According to PW91, a nanosheet of InTeI (+3% uniaxial strain along a shortest lattice vector) has an ionization potential of 6.27 eV.

According to r²SCAN+D3(BJ), Cu2HgSiTe4 (Aem2) (remark: doubtful: it includes the strain energy of another functional's geometry) has a formation energy of -0.10 eV per atom.

At the GGA-PBEsol level, Li2NiAlO4 (C2/m) (+1.5% biaxial strain in the (001) plane) shows a calculated band gap of 0.00 eV.

According to SevenNet-l3i5 (machine-learned potential), ordered ScGa₀.₅Al₀.₅O₃ (P6̄m2) (-3.6% biaxial strain in the (0001) plane) has an energy relative to the unstrained cell of 30.45 meV/atom and a mean in-plane stress, positive in tension of -13.45 GPa.

According to MEAM (force field), rock-salt TiC (Fm-3m) (+1% uniaxial strain along [001]) has an energy relative to the unstrained cell of 1.603 meV/atom and a uniaxial stress, positive in tension of 4.706 GPa.

At the r²SCAN level, VNbO4 (Pmma) shows a formation energy of -2.62 eV per atom.

According to r²SCAN, tungsten (Fm3̄m) (remark: doubtful: the cell is unstable against strain in DFT) has an elastic constant C11 of 19.33 GPa, an elastic constant C12 of 437.2 GPa and an elastic constant C44 of -199.9 GPa.

According to LDA, CuCoNi₂ (P6̄m2) has a density of states within about 0.2 eV of the Fermi level of 1.153 states/eV per atom, a mean Fermi velocity of 2.865 10⁵ m/s, a spin polarisation near the Fermi level of -69.83 % and a largest spin moment on one atom of 1.723 μB.

According to GGA-PBEsol, NiHI (P63/mmc) has a volume of 17.1 Å³ per atom.

According to r²SCAN, PbSi4C5 (R3m) (-3.6% biaxial strain in the (0001) plane) has a calculated smallest direct gap of 0.282 eV.

At the GGA-PBE level, CdPbAs₂ (P4̄m2) (at 2 GPa) (remark: without LO-TO splitting) shows a highest zone-center phonon frequency of 198 cm⁻¹.

According to LDA, YNbC₂ (R3̄m) has a volume of 12.6 Å³ per atom.

According to GGA-PBEsol, In3AlP4 (R3m) (-1% biaxial strain in the (0001) plane) (remark: doubtful) has a static dielectric constant of 13.0.

At the LDA level, ordered Ge₀.₅Si₀.₅O₂ (Pc) (+3% biaxial strain in the (001) plane, other dimensions held) shows a mean distance to the nearest neighbour of 1.640 Å, a shortest distance from Si to its first shell of neighbours of 1.622 Å and a longest distance from Si to its first shell of neighbours of 1.624 Å.

At the GW (G0W0@PBE) level, ordered W₀.₅Mo₀.₅Te₂ (P6̄m2) (at 6 GPa) shows a calculated smallest direct gap of 1.077 eV.

In experiments on AlAs (F-43m), the shear modulus is 42.4 GPa and the Young's modulus is 116 GPa. According to r²SCAN, wurtzite aluminum arsenide has a shear modulus (Hill average) of 44.00 GPa, a Young's modulus (Hill average) of 110.8 GPa, an elastic constant C11 of 141.2 GPa, an elastic constant C12 of 51.53 GPa and an elastic constant C13 of 35.47 GPa.